Compound	Space group	Functional	ΔHf [eV atom⁻¹]
S2 Se2 Sn1 V1	P3̄m1	r2SCAN+D3(BJ)	-0.7